First-principles data

We ran r²SCAN+rVV10 on La/Ta co-substituted Pca2₁ Hf₀.₅Zr₀.₅O₂ (La on 6.25% of cation sites, Ta on 6.25% of cation sites) (clamped to the polar phase's (001) plane at 0% biaxial strain, in its own lowest orientation, one quasi-random Hf14Zr14La2Ta2O64 cell) (remark: not checked against measurements) and found that its minimum pseudocubic lattice parameter is 5.079 angstrom, its intermediate axis length of the pseudocubic unit cell is 5.099 angstrom and its longest pseudocubic lattice constant is 5.272 angstrom.